Simulation summary

* Al3Sc (space group Pm-3m), L12 structure, in biaxial tension in (110), equal strains in the plane, free along its normal: r2SCAN meta-GGA interatomic distance of the Al-Al neighbours stretched most by the load at 10% biaxial strain 3.176 Å, interatomic distance of the Al-Al neighbours stretched most by the load at 12% biaxial strain 3.233 Å
* nickel trialuminide (space group Pnma), cementite-type, c < a < b, (110) plane sheared toward [001], other stresses relaxed: r2SCAN meta-GGA Al–Al distance for the most elongated Al–Al neighbor pair under 12.2% shear strain 3.051 Å, Al–Al distance for the most elongated Al–Al neighbor pair under 13.1% shear strain 3.132 Å
* platinum dialuminide (space group Fm3̄m), fluorite type, uniaxial deformation normal to (100), transverse strains held at zero: r2SCAN meta-GGA (remark: past the first instability in r2SCAN) separation of the neighboring aluminum atoms pulled apart most under tensile loading to 45% strain 4.277 Å, separation of the neighboring aluminum atoms pulled apart most under tensile loading to 48% strain 4.365 Å, separation of the neighboring aluminum atoms pulled apart most under tensile loading to 51% strain 4.454 Å, separation of the neighboring aluminum atoms pulled apart most under tensile loading to 54% strain 4.542 Å, separation of the neighboring aluminum atoms pulled apart most under tensile loading to 57% strain 4.631 Å